normal spinel MgAl₂O₄, calcium-on-aluminum substitution (Ca_Al) by r2SCAN → calcium Bader net charge at a total defect charge of -1 1.50 e
amorphous 2:1:3 indium-gallium-zinc oxide, O atom (of a hydroxyl; neighbours Zn at 1.93 Å (which has 4 O), Zn at 2.08 Å (5 O), Zn at 2.14 Å (5 O); H at 0.976 Å; 0.98 Å from the defect) at interstitial H (charge -1; as a hydroxyl; nearest metals Zn at 2.3 Å, Zn at 2.4 Å, Zn at 2.5 Å, Zn at 2.6 Å and In at 2.8 Å) by LAK on r2SCAN geometries (remark: such values missed their lab check; a learned potential made the glass; metals trap two of the electrons, and in HSE06 such forms are almost never as stable as charge +1; includes a lasting rearrangement of the glass) → ¹⁷O quadrupolar coupling constant C_Q -5.49 MHz, EFG tensor asymmetry 0.32
CuCl(110), ligand transfer Cl* + Hdmae → dmae* + HCl (dmae = 2-dimethylaminoethoxide), which hands dmae to a top Cu atom (originally bonded to 3 Cl), 1.60 nm² cell by rev-vdW-DF2//r2SCAN+rVV10 (remark: r2SCAN+rVV10 missed its lab check on barriers; a bond has opened before the start, over an unknown barrier; a lower path may exist; other bonds change too; the saddle may be that of another motion; the whole slab distorted, so it may not be the real surface) → activation energy from the adsorbed state 1.70 eV
reaction Co(Me-amd)2* → Co(CH3NC(CH2)NCH3)(Me-amd)* + H* on Si-terminated CoSi2(111) precovered with 6.1 I per nm², 1.49 nm² cell, Me-amd: N,N'-dimethylacetamidinate by RPBE//rev-vdW-DF2 (remark: the surface itself rearranges; the search may have missed a lower arrangement of the layer; it binds differently on the clean surface) → difference in gas-referenced transition-state energy between the covered and clean surfaces (covered − clean) 3.40 eV
bare W(110), adsorbed product of the step ZnEt* → Zn* + Et* (earlier: ZnEt2 dissociates at its bond to Et), coverage 0.88 per nm² by r2SCAN on r2SCAN+rVV10 geometries (remark: the product may have lower forms) → work function with the adsorbate present 3.66 eV
interstitial chlorine in amorphous indium zinc oxide (In:Zn = 1:2) by HISS (remark: a learned potential made the glass; not checked against measurements; a lower hop is often missed; one hop doesn't show how mobile it is; the sites that gave a value needn't be typical) → σ(E_a) over sites, lowest single hop of Cl, q = -1 0.26 eV
bilayer of a-ZrO₂ on top of a-Al₂O₃, O atom (bonded to 3 Zr at 2.09 to 2.21 Å; 2.5 Å from the defect's centre; 2.7 Å into the amorphous ZrO2 from the interface) at an O vacancy (charge -2; 4.2 Å into the amorphous ZrO2 from the interface) in a stack by PBEsol ΔSCF on HSE06 geometries (remark: atoms' shifts narrowly missed their lab check; one small model of the interface) → ΔE_B(O 1s) relative to the same atom in the defect-free system -0.35 eV, O 1s ΔBE, initial-state part (with defect minus without, same atom) -0.15 eV, final-state component of the O 1s CLS vs. the same atom in the defect-free cell -0.20 eV
Rh(hfac)(CO)₂* → Rh(CF₃C(O)CC(CF₃)O)(CO)₂* + H* step on a rhodium(111) surface precovered with 5.7 NH per nm², 1.57 nm² cell, hfac: hexafluoroacetylacetonate by RPBE//rev-vdW-DF2 (remark: the barrier may be too high, as the path starts above the reactants' lowest state) → intrinsic activation energy of the surface step, from the adsorbed reactant 3.19 eV, saddle-point energy with respect to the gaseous reactant 2.74 eV, difference in gas-referenced transition-state energy between the covered and clean surfaces (covered − clean) 1.86 eV
Ni (Fm-3m), free-standing 1.1 nm thick (110) film, 9 atomic layers by RPBE on rescaled PBEsol geometries (remark: not checked against measurements) → energy per atom relative to the bulk crystal at 0 K 0.249 eV per atom, (E − E_bulk)/A at 0 K (A the nominal surface area) 2.01 J m⁻²
zincite (ZnO), manganese-on-zinc substitution (Mn_Zn), charge 0, spin 5/2, about C3v symmetry, nucleus: Zn with 4 O at 1.97 to 1.98 Å, 3.23 Å from the atom with the most spin, mean of 9 alike by HSE06 (remark: the isotropic part lacks core polarization) → smallest-magnitude principal value of the ⁶⁷Zn hyperfine tensor 0.37 MHz, principal component of A(⁶⁷Zn) with the second-largest absolute value 0.54 MHz, ⁶⁷Zn A-tensor principal value (largest by magnitude) 0.86 MHz
amorphous 1:3:2 indium-gallium-zinc oxide, Ga atom (bonded to 5 O; to 4 O without the defect; 3.90 Å from the defect) at an O vacancy holding one H (charge +1; as H on metal; the missing O was bonded to 2 Ga and 1 Zn; nearest metals Ga at 1.8 Å, Zn at 2.0 Å, Ga at 2.8 Å, Zn at 3.3 Å and Ga at 3.5 Å) by r2SCAN (remark: such values missed their lab check; a learned potential made the glass; includes a lasting rearrangement of the glass) → C_Q (e²qQ/h) of ⁷¹Ga -13.3 MHz, EFG tensor asymmetry 0.54
first intermediate in the aqueous cleavage of the Si-Si bond of SiH(OSiH3)(SiH3)-SiH3 (a cluster model of silicon's native oxide) by water (helped by NH3), 3 further explicit waters, etchant at 1 mol/L, associative path; at this point: adduct by ωB97M-V/SMD//B3LYP-D4 → Wiberg bond index of the Si–Si bond to the leaving group 0.95, intrinsic atomic orbital (IAO) charge on the Si center 0.70 e, IAO partial charge of the leaving silicon atom 0.33 e